Computed values

## hexagonal LaCuGe (P-6m2, No. 187), biaxial ε_∥ = -0.75%, (0001) plane
WC results
remark: without LO-TO splitting
highest zone-center phonon: 251 cm⁻¹

## tetragonal Ca2TaIr4Si3 (P-4m2, No. 115)
SevenNet-0 (machine-learned potential) results
remark: without LO-TO splitting
highest zone-center phonon: 374 cm⁻¹